Computed values

crystal; system; functional; remark; peak cross-section of the O K-edge absorption (1st of 3 peaks) [Mb]; peak cross-section of the O K-edge absorption (2nd of 3 peaks) [Mb]; peak cross-section of the O K-edge absorption (3rd of 3 peaks) [Mb]
reduced-density amorphous InGaZnO4 (ρ = 4.75 g cm⁻³); "O atom (neighbours Ga at 1.84 Å (which has 4 O), Zn at 1.98 Å (4 O), In at 2.11 Å (5 O); 3.14 Å from the defect) at an O vacancy (charge +2; the missing O was bonded to 2 In and 1 Ga; nearest metals In at 2.2 Å, Ga at 2.3 Å, Zn at 2.8 Å and In at 3.3 Å), 1 eV broadening, energies calibrated against the measured ZnO peak"; LAK with a full core hole on r²SCAN geometries; "not checked against measurements; a learned potential made the glass; includes a lasting rearrangement of the glass"; 0.90; 1.00; 0.70